First-principles data

WOI3(ads) → WI3(ads) + O(ads) on Si-terminated tetragonal WSi2(112) was studied in rev-vdW-DF2 (remark: the saddle has no imaginary mode on a rigid slab), where its W–O distance in the transition state, breaking bond equals 2.62 Å, its net charge on the adsorbate at the saddle point (Bader partitioning) equals -2.11 e and its ZPE correction to E_a,fwd equals -0.03 eV.

Within rev-vdW-DF2, the reaction WO(Cp)* → W(Cp)* + O* on W(110) (remark: the barrier may be too low, as DFT didn't follow the whole path) is found to have a W–O distance in the transition state, breaking bond of 3.01 Å, a transition-state imaginary-mode wavenumber with immobile slab atoms, sign dropped of 14 cm^-1, a net charge on the adsorbate at the saddle point (Bader partitioning) of -0.96 e and a ZPE correction to E_a,fwd of 0.00 eV.